Simulation summary

When tetragonal ordered Sn0.5Ge0.5O in #129 (+1.5% (001) biaxial strain) is calculated with r2SCAN+rVV10, the lowest optical phonon frequency at Γ (imaginary shown as negative) is -75.49 1/cm. We ran PET-OMAD-S (machine-learned potential) on cubic perovskite potassium niobium oxide (+2.25% (001) biaxial strain, out-of-plane dimension fixed) and found that its lowest optical phonon frequency at Γ (imaginary shown as negative) is -280.6 1/cm.